First-principles data

Within r²SCAN, the (001) surface of Y3Zr2PbSn2 (Cmcm, No. 63) is found to have a ΔE_ads of undissociated CH4 at the r²SCAN level of -0.22 eV.
Within r²SCAN, Cr3B4 (Immm, No. 71) is found to have a ΔHf of -0.38 eV/atom. In the lab, Cr3B4 (Immm) shows a formation enthalpy of -281.2 kJ/mol (orthorhombic, 298 K).
Within r²SCAN, Ni4Cu20Be22PbSn (P4mm) (remark: the magnetic order is undecided) is found to have a largest site-resolved magnetic moment of 0.15 μB, a Js of 0.01 T, a magnitude of the spin polarisation P at the Fermi energy of 4 % and a magnetic energy difference ΔE = E_other − EFM (lowest-energy other order) of -1 meV per magnetic atom.
TaMoO4 (Cmmm) was studied in r²SCAN, where its magnetic moment equals 0.00 Bohr magnetons per atom.
Within HSE06, Sr10V6O25 (P-6, No. 174) is found to have a theoretical min. direct gap of 3.55 eV.
Within RPA, on RPBE's structures, the (0001) surface of Ni2ZnGe3 (R-3m, No. 166) (sites: 2) is found to have an adsorption energy of CO in the random phase approximation of -0.18 eV.
Within r²SCAN, a H interstitial in Be3AlN3 (R3m, No. 160) (remark: in a cell of 28 atoms) is found to have an interstitial hydrogen binding energy of -2.89 eV and a lattice volume expansion due to a single hydrogen interstitial of 6.6 Å³.
Within HSE06, potassium thiogallate (KGaS2) (C2/c, No. 15) is found to have a theoretical energy gap of 3.78 eV.
chalcopyrite Ga0.5Al0.5P was studied in r²SCAN, where its mean atomic volume equals 20.4 Å^3/atom.
β-indium monoselenide (P63/mmc, No. 194) was studied in r2SCAN+rVV10, where its ΔHf equals -0.65 eV/atom. Experimentally, InSe (phase not stated) has a formation enthalpy of -28 kcal/mol (298 K).
A neutral Cd monovacancy in Mg3Cd3Te2Se4 (P-4m2, No. 115) was studied in r2SCAN+rVV10, where its total magnetic moment change ΔM upon vacancy formation equals 0.00 μB.
Within r2SCAN+rVV10, Bi2In7Se12 (R-3m) (no spin) is found to have a mass density of 5.95 g/cm3, a cohesion energy of 3.22 eV/atom and a N(EF) of 0.09 per eV per atom.
Co2Ni5Ga4Sb4 (C2/m, No. 12) was studied in r2SCAN+rVV10, where its ΔHf equals -0.22 eV/atom.
Within RPBE, the (100) surface of NbCu2Au15In2 (Pm, No. 6) is found to have an Ead of H using RPBE of 0.24 eV.
Within r2SCAN+rVV10, CdI2-type germanium ditelluride is found to have a K0 of 27 GPa.
GeSi4As (I41/a, No. 88) was studied in r2SCAN+D4, where its G equals 57 GPa and its tensile modulus equals 137 GPa.